Calculated properties

3C-GaP, tellurium substituting for phosphorus neighboring the phosphorus vacancy, charge +1, spin 1/2, about C1 symmetry, nucleus: Ga with 3 P at 2.36 to 2.44 Å and 1 Ga at 2.70 Å, 3.74 Å from the atom with the most spin
functional: DD-PBE0 on HSE06 geometries
remark: this charge is never the stable one; the isotropic part lacks core polarization
isotropic hyperfine parameter a(⁶⁹Ga): 239 MHz
dipolar hyperfine coupling T(⁶⁹Ga) (A∥ = A_iso + 2T): 12.3 MHz

ZB GaAs, tungsten in an interstitial position, charge +2, spin 1, about C3v symmetry, nucleus: Ga with 4 As at 2.38 to 2.53 Å and 1 W at 2.69 Å, 2.69 Å from the atom with the most spin, mean of 3 alike
functional: PBEsol on HSE06 geometries
remark: the isotropic part lacks core polarization
isotropic hyperfine parameter a(⁶⁹Ga): -26.7 MHz
dipolar hyperfine coupling T(⁶⁹Ga) (A∥ = A_iso + 2T): -1.47 MHz

wurtzite GaN (space group P63mc, hexagonal), boron substituting for gallium neighboring beryllium in an interstitial position, charge +1, spin 1/2, about Cs symmetry, nucleus: Ga with 4 N at 1.91 to 2.11 Å and 1 Be at 2.54 Å, 3.45 Å from the atom with the most spin, mean of 2 alike
functional: DD-PBE0 on HSE06 geometries
remark: this charge is never the stable one; the isotropic part lacks core polarization
isotropic hyperfine parameter a(⁶⁹Ga): 28.0 MHz
dipolar hyperfine coupling T(⁶⁹Ga) (A∥ = A_iso + 2T): 1.87 MHz

β-Ga2O3, tantalum substituting for gallium, charge +1, spin 1/2, on the Ga site with 6 O at a mean 2.00 Å, about Cs symmetry, nucleus: Ga with 4 O at 1.82 to 1.90 Å, 3.38 Å from the atom with the most spin
functional: hybrid DFT (HSE06)
remark: sensitive to the k-mesh; the isotropic part lacks core polarization
isotropic hyperfine parameter a(⁶⁹Ga): 11.4 MHz
dipolar hyperfine coupling T(⁶⁹Ga) (A∥ = A_iso + 2T): 0.59 MHz

theta-Al2O3 (space group C2/m), Ga on Al's site next to Mg on Al's site, charge 0, spin 1/2, on the Al site with 4 O at a mean 1.77 Å and the Al site with 6 O at a mean 1.93 Å, about C1 symmetry, nucleus: Ga with 4 O at 1.82 to 1.84 Å, part of the defect, 4.23 Å from the atom with the most spin
functional: hybrid DFT (HSE06)
remark: HSE06, which gave the structure, may spread the hole too far; the isotropic part lacks core polarization
isotropic hyperfine parameter a(⁶⁹Ga): -3.21 MHz
dipolar hyperfine coupling T(⁶⁹Ga) (A∥ = A_iso + 2T): 0.23 MHz

wurtzite AlN (space group P63mc), Ga on Al's site next to a vacancy of Al, charge 0, spin 3/2, about Cs symmetry, nucleus: Ga with 4 N at 1.92 to 1.95 Å, part of the defect, 3.75 Å from the atom with the most spin
functional: DD-PBE0 on HSE06 geometries
remark: the isotropic part lacks core polarization
isotropic hyperfine parameter a(⁶⁹Ga): -26.4 MHz
dipolar hyperfine coupling T(⁶⁹Ga) (A∥ = A_iso + 2T): 1.06 MHz